DFT results

Within DFT-r2SCAN, Ga impurity at the Σ5 (210)[001] symmetric tilt grain boundary in face-centered cubic Ag (one Ag atom replaced by solute per 0.75 nm² of GB, 2.5 Å from the boundary plane) (remark: this method missed its lab check) is found to have an energy change on moving the solute from a substitutional site in bulk Ag to the segregation site of -0.29 eV.